Simulation summary

According to DFT (r2SCAN), tetragonal TaN in I4_1md, no. 109 (+2% (001) biaxial strain) has a hole effective mass (harmonic mean over directions) of 0.202 mₑ, a strain energy per atom of 22.32 meV/atom and an average in-plane stress (σxx + σyy)/2 (tensile > 0) of 15.97 GPa. According to DFT-PBE, orthorhombic Cs2Pb2Cl3Br3 in Pmmm, no. 47 has a hole effective mass (harmonic mean over directions) of 0.144 mₑ.